We ran r2SCAN+rVV10 on germanium-doped rocksalt Al0.75Sc0.25N, dopant site fraction 18.8%, compensating cation-vacancy site fraction 6.25% (stress-free, one quasi-random Al24Sc12Ge9N48 cell) and found that its effective coordination number of N is 5.2 and its mean bond length of N is 2.062 Å.